Computed values

optB86b-vdW on r2SCAN geometries predicts that a Mg_i center in HfB2 (P6/mmm, No. 191) (remark: not checked against measurements; may not be converged with the cell's size; it pushes an atom of B off its site) has a solution energy of Mg relative to bulk Mg of 11.00 eV.
HISS gives Sn on Ga's site near the interface of amorphous SiO2 on β-Ga2O3(-201) (2.6 Å into the β-Ga2O3 from interface 1) (remark: one site in one model; shallow levels aren't counted) a stable charge across the gap of β-Ga2O3 of 1 e.
binary-encounter-Bethe (BEB) theory on G0W0 levels//ωB97X-D3(BJ) gives gaseous PtO2 (name: platinum dioxide) (remark: not checked against measurements) a Maxwellian electron-impact ionization rate coefficient at Te = 2 eV of 9e-17 m³/s, a Maxwellian electron-impact ionization rate coefficient at Te = 3 eV of 9.8e-16 m³/s, a Maxwellian electron-impact ionization rate coefficient at Te = 5 eV of 7.9e-15 m³/s and a Maxwellian electron-impact ionization rate coefficient at Te = 10 eV of 4.7e-14 m³/s.
r2SCAN on HSE06 geometries predicts that the N_O–Zn_Al center in α-Al2O3 (R-3c, No. 167) (Q = 0, S = 1, ~C1) has a total spin population on the Al atoms of 0.02 electrons, a total spin population on the N atoms of 1.48 electrons, a total spin population on the O atoms of 0.45 electrons and a total spin population on the Zn atoms of 0.05 electrons.
HSE06 hybrid DFT predicts that oxygen vacancy (V_O) close to the interface between amorphous HfO2 and amorphous SiO2 (model 2) (d_int = 1.0 Å (in a-HfO2, from interface #1)) (remark: one site in one model; a lower structure may be missing; this method missed its lab check) has a +2/+1 CTL referenced to the VBM of amorphous HfO2 of 3.80 eV.
rev-vdW-DF2 with spin-orbit coupling predicts that a bilayer of GaSe-type GaInTe2 (Te-Ga-In-Te from the bottom) on GaSe-type GaInTe2 (Te-In-Ga-Te from the bottom) in AbbA CbbC stacking (registry given bottom first, anions in caps) (remark: not checked against measurements) has a VBM vs. upper vacuum level (at 0.14 of Γ→M) of -5.044 eV, a share of the VBM partial charge density in layer 1 from the bottom of 50 %, a share of the VBM partial charge density in layer 2 from the bottom of 50 %, a CBM at Γ vs. vacuum (top surface) of -4.421 eV, a CBM weight on layer 1 from the bottom of 50 % and a CBM weight on layer 2 from the bottom of 50 %.
DD-PBE0 on HSE06 geometries predicts that a W_Hf center in HfZrO4 (Pc, No. 7) (polar orthorhombic phase, Hf and Zr in alternate (001) planes, charge -1, spin 3/2, about C1 symmetry, nucleus: O with 2 Zr at 2.01 to 2.14 Å and 1 W at 2.06 Å, 2.06 Å from the atom with the most spin) has an a_iso(¹⁷O) of -1.63 MHz, a ¹⁷O anisotropic hfi parameter (A∥ − a)/2 of 1.99 MHz and an integrated spin magnetization in the atom's Voronoi volume of 0.109 electrons.
rev-vdW-DF2 gives the band of the antisymmetric N-H stretch of NH2 bonded to Hf (2 modes per cell) at the reacting site after the step N-Hf(NH2)(NMe2)2* + NH3 → N-Hf(NH2)2(NMe2)* + HNMe2 (earlier: Hf(NMe2)4 binds at N-H and loses NMe2 as HNMe2, then NH3 replaces the grafted group's NMe2 with NH2, releasing HNMe2) on NH2/NH-terminated β-Si3N4(0001) (6.0 NH2 nm⁻², 6.0 NH nm⁻²) (1.5 nm² per periodic cell) (remark: not checked against measurements; the product may have lower forms) an integrated IR absorption intensity per cell, polarised along the surface normal of 0.4 km/mol.
r2SCAN+rVV10 predicts that the reaction Si-O + H2 → Si-H + H-O of one molecule with one Si-O bond in amorphous Si4O5N2 (at one 1.69 Å bond picked for a low transition state, with the attacked Si bonded to 3 N and 1 O, and the leaving O to 2 Si at an angle of 94° to the bond) (remark: barely checked against measurements; a learned potential made the glass; other bonds change too; probably about 0.2 eV too low, to judge by coupled cluster on molecules) has an ETS (vs. free gas + empty glass) of 1.53 eV and an energy barrier relative to the most stable pre-reaction complex at the bond of 1.60 eV.
r2SCAN meta-GGA gives a Zn atom (bonded to 4 O; to 5 O without the defect; 2.94 Å from the defect) at an O vacancy holding one H (charge -1; as H on metal; the missing O was bonded to 2 In and 2 Zn; nearest metals In at 1.4 Å, In at 2.3 Å, Zn at 2.4 Å, Zn at 3.1 Å and Zn at 3.1 Å) in amorphous In-Ga-Zn oxide (In:Ga:Zn = 2:1:3) (remark: such values missed their lab check; a learned potential made the glass; it may ionize in a larger cell; metals trap two of the electrons, and in HSE06 such forms are almost never as stable as charge +1) a ⁶⁷Zn quadrupolar coupling constant C_Q of -16.7 MHz and an EFG asymmetry parameter η of 0.72.
r2SCAN with semicore states predicts that an O atom (bonded to 2 Ga and 2 Zn at 1.90 to 2.11 Å) in amorphous ternary oxide containing gallium and zinc in a mole ratio of 5 to 1 (quenched, defect-free, sample ID 8) (remark: such values missed their lab check; a learned potential made the glass) has an oxygen-17 quadrupolar coupling C_Q of 2.54 MHz.
r2SCAN meta-GGA predicts that an Y_La center in rhombohedral LaAlO3 has a dNN(Y–O) at q = 0 of 2.38 angstrom and a Δr(Y) from the lattice site, q = 0 of 0.05 angstrom.
ωB97M-V//ωB97X-D3(BJ) gives the gas-phase ligand exchange Ir(acac)(cod) + SiH3N(CH3)2 → Ir(N(CH3)2)(cod) + SiH3OC(CH3)(CHC(CH3)(O)) (acac: acetylacetonate, cod: 1,5-cyclooctadiene) (remark: not checked against measurements) an enthalpy change of the reaction at 298 K of 171.6 kJ mol⁻¹, a reaction Gibbs free energy (T = 100 °C, p = 1 bar) of 165.2 kJ mol⁻¹, a reaction Gibbs free energy (T = 200 °C, p = 1 bar) of 163.8 kJ mol⁻¹, a reaction Gibbs free energy (T = 300 °C, p = 1 bar) of 162.3 kJ mol⁻¹ and a reaction Gibbs free energy (T = 400 °C, p = 1 bar) of 160.9 kJ mol⁻¹.
DD-r2SCAN gives the Mo_In–V_In center in bixbyite In2O3 (first In site 6-coordinate by O, mean 2.18 Å, second In site 6-coordinate by O, mean 2.19 Å, spin-only moments 1 μB (charge +1) and 0 μB (charge 0)) (remark: one charge is never the lowest (negative U); the host also self-traps holes; from an extrapolated curve; such barriers missed their lab check, and real ones can be far lower) a classical barrier to hole trapping by the defect in charge state 0, from configuration-coordinate curves of 0.07 eV.
HSE06 on r2SCAN geometries predicts that diamond (space group Fd-3m) doped with 3.12 at.% substitutional indium on carbon sites (5.5×10²¹ atoms/cm³) (neutral dopants in a periodic supercell, undoped r2SCAN lattice parameters, without SOC) (remark: not checked against measurements) has a calculated intrinsic band gap of the host material of 5.296 eV.
r2SCAN meta-GGA predicts that a Ga atom (bonded to 4 O; 3.06 Å from the defect) at two interstitial H from a split H2 (charge 0; as one H on metal and a hydroxyl; the metals nearest to either H are In at 1.9 Å, In at 2.0 Å, In at 2.5 Å, In at 2.6 Å and In at 2.7 Å) in amorphous In-Ga-Zn oxide (In:Ga:Zn = 10:1:1) (remark: not checked against measurements; a learned potential made the glass; with the core hole its sign may differ) has an initial-state gallium 1s core-electron binding energy minus its mean value in the film without defects of 0.08 eV and a defect-induced initial-state shift in the Ga 1s binding energy of the same atom of 0.03 eV.
r2SCAN with half a core hole predicts that an O atom (neighbours Ga at 1.81 Å (which has 4 O), In at 2.10 Å (5 O), In at 2.18 Å (5 O), In at 2.61 Å (6 O)) in amorphous mixed oxide of indium, gallium and zinc in the atomic proportions 3:2:1 (no defects, quench #1, broadening = 1 eV, energy calibrated to expt. ZnO peak) (remark: such values missed their lab check; a learned potential made the glass) has an onset energy of the oxygen K-edge NEXAFS spectrum at the 0.25 Mb level of 531.77 eV, a centroid energy of the O K-edge absorption spectrum between 528 and 548 eV of 538.95 eV, a photon energy of the 1st of 4 absorption maxima at the oxygen K edge of 533.7 eV, an energy of the 2nd of 4 maxima in the oxygen K-edge X-ray absorption spectrum of 536.8 eV, an oxygen K-edge NEXAFS peak position (3rd peak out of 4) of 540.1 eV and an energy position of peak 4 of 4 in the O K-edge X-ray absorption near-edge structure of 542.7 eV.
r2SCAN on r2SCAN+rVV10 geometries gives the reaction Si-O + H2 → Si-H + H-O of one molecule with one Si-O bond in a-SiOₓ (x = 1.75, Si40O70 model) (one site picked for a low-lying product, d(Si–O) = 1.63 Å, ∠Si–O–Si = 139°, attacked Si bound to 4 O, leaving O to 2 Si) (remark: not checked against measurements; the glass is a bond-switching model) an initial-state energy (molecule next to the bond) referenced to the free gas and the bare glass of -0.02 eV.
PBEsol with a finer k-mesh on r2SCAN+rVV10 geometries predicts that a shorted capacitor of wurtzite Al0.86B0.14N (0001) between Mo(111) electrodes (8 cation planes thick, ordered alloy with zigzag chains of the rarer cation, bcc Mo strained to fit the film, abrupt single-domain model) (remark: the same calculation in HSE06 missed its lab check) has an electron barrier height for polarization directed away from the interface of 2.70 eV, an electron SBH at the interface on the head side of the polarization vector of 2.01 eV, a hole Schottky barrier height with polarization pointing away from the interface of 1.67 eV and a hole Schottky barrier height with polarization pointing toward the interface of 2.36 eV.
optB88-vdW//rev-vdW-DF2 gives adsorbed Ni(CH3NC(CH3)NCH2) fragment on the Al-terminated (10-11) facet of Ni2Al3 (remark: the same calculation in rev-vdW-DF2 missed its lab check) a formation energy referenced to solid Ni and gas-phase CH4, NH3 and H2 of 1.97 eV.
RPBE on r2SCAN+rVV10 geometries gives a shorted capacitor of polar (Pca21) Hf0.5Zr0.5O2 (001) between Mo(110) electrodes (8 cation planes thick, ordered alloy, bcc Mo strained to fit the film, abrupt single-domain model, polarization counted from cubic fluorite, with Y in place of all the outermost cations and 1/2 O removed for each outermost cation at its top interface, polarized toward the top interface) (remark: not checked against measurements) an n-type Schottky barrier shift at the top interface with respect to the stoichiometric case of -0.56 eV.
r2SCAN-D4//ωB97X-D3(BJ) predicts that the protonolysis reaction MoF5 + CH3CH(CH3)OH → Mo(CH3CH(CH3)O)F4 + HF in the gas phase (remark: the same calculation in ωB97M-V missed its lab check on transition metals' reaction enthalpies) has an enthalpy change of the reaction at 298 K of -34.2 kJ mol⁻¹.
PBEsol ΔSCF on r2SCAN+rVV10 geometries gives a surface Ta atom (bonded to 5 N and H, and to C of the adsorbate; 0.7 Å below the adsorbate-free surface's top heavy atom; one of 2 alike) beside intact adsorbed InMe3 on distorted, bare (100) slab of cubic TaN (surface coverage 0.65 nm⁻²) (remark: its lab check passed, but had no case like this; the thin slab distorts; the surface is metastable, as it has a lower form; the slab is probably too thin, so it may be 0.4 eV off; its calibration, in a metal, may not carry over; at best metastable, as a reacted form is lower) a binding energy of the Ta 4f7/2 photoemission line (zero at the Fermi level, calibrated using one measured line) of 23.82 eV.
LDA on PBEsol geometries gives random substitution of rhodium by zinc in Rh (Fm-3m, No. 225) (5.8 defects per 100 lattice sites) a density of states at the Fermi level of 1.2 states/(eV atom).
HSE06 ΔSCF on r2SCAN+rVV10 geometries gives a C atom (in C5H2F6O2; bonded to H and 2 C) of reacted hexafluoroacetylacetone (enol) (inserted into a surface Si-Si bond) on Si(100)-(2×1), with one NH2 and one H on each dimer, and every NH2 on the same side of the row (coverage 0.85 per nm²) (remark: not checked against measurements; other products may be lower) a ΔEB(C 1s) relative to C bound to H and 2 C in gaseous H(hfac) of -2.63 eV.
r2SCAN ΔSCF on r2SCAN+rVV10 geometries predicts that a surface Hf atom (bonded to 6 O, and to O of the adsorbate; 0.8 Å below the adsorbate-free surface's top heavy atom) beside intact adsorbed Si(OEt)4 on bare monoclinic HfO2(-111) (coverage 0.76 per nm²) (remark: its lab check passed, but had no case like this; its calibration, in a metal, may not carry over; less sure for a transition metal in a compound) has a Hf 4f7/2 core-level binding energy (CLBE, from the surface's pre-adsorption vacuum level, aligned to one measured peak) of 21.43 eV.
HSE06 hybrid DFT gives the V_F–V_F center in CaF2 (Fm-3m, No. 225) (most stable configuration of each charge state) (remark: the supercell may bias an open shell's anisotropy; not checked against measurements) a minimum principal component of the elastic dipole tensor, charge state -1, Fermi level at the valence band maximum (positive for expansion) of 4.4 eV, a P2 (principal elastic dipole components ordered P1 ≤ P2 ≤ P3, positive = expansive), q = -1, EF = E_VBM of 4.7 eV and a P1 in the -1 charge state for EF = Ev (elastic dipole principal values ordered P1 ≥ P2 ≥ P3, positive for dilatation of the crystal) of 5.9 eV.
r2SCAN+rVV10 predicts that the initially bare rutile SnO2(110) surface at HF coverage of 4.7 nm⁻² (1.29 nm² slab cell) (remark: from a provisional projection; sensitive to the slab's thickness) has an arithmetic mean of the H-O ICOHP over added H atoms bonded to 1 O of -9.06 eV and an average H–O ICOBI of added H atoms coordinated to 1 O of 0.72.
rev-vdW-DF2//r2SCAN+rVV10 gives the ligand transfer F* + GeCl4 → Cl* + GeFCl3, which hands Cl to a top Si atom (originally bonded to 3 O and 1 F) on amorphous SiO2 with 4.1 F/nm² (1.45 nm² slab cell) (remark: not checked against measurements; one patch of a glass that a learned potential made; the surface is metastable, as it has a lower form) a ΔE_ads before reaction (negative if bound) of -0.46 eV, a ΔE_rxn (separated reactants → separated products) of 0.64 eV, a final-state energy before desorption, relative to the separated reactants of 0.70 eV and a desorption energy of the gaseous reaction product of -0.06 eV.
LAK on r2SCAN geometries predicts that an O atom (bonded to 1 In and 2 Ga; 3.84 Å from the defect) at interstitial H (charge +1; as a hydroxyl; nearest metals In at 2.5 Å, In at 2.6 Å, In at 2.8 Å, Ga at 2.9 Å and In at 3.0 Å) in amorphous ternary oxide containing indium and gallium in a mole ratio of 2 to 1 (remark: such values missed their lab check; a learned potential made the glass; includes a lasting rearrangement of the glass) has an oxygen-17 quadrupolar coupling C_Q of 4.66 MHz.
HISS gives an O vacancy with added F near the interface of Al2O3 on InP(001) terminated by In (0.1 Å into the amorphous Al2O3 from interface 1, the upper cation-terminated (001) face of InP against Al2O3) (remark: one site in one model; shallow levels aren't counted; includes a wider rearrangement of the stack) a defect charge q stable over the whole InP bandgap of 1 e.
r2SCAN meta-GGA gives a Zn atom (bonded to 4 O; 3.97 Å from the defect) at an O vacancy (charge 0; the missing O was bonded to 1 Ga and 2 Zn; nearest metals Zn at 1.6 Å, Zn at 1.6 Å, Ga at 1.6 Å, Zn at 3.3 Å and Zn at 3.4 Å) in amorphous ternary oxide containing gallium and zinc in a mole ratio of 1 to 2 (remark: not checked against measurements; a learned potential made the glass; with the core hole its sign may differ) an initial-state zinc 1s core-electron binding energy minus its mean value in the film without defects of 0.25 eV and a defect-induced initial-state shift in the Zn 1s binding energy of the same atom of 0.42 eV.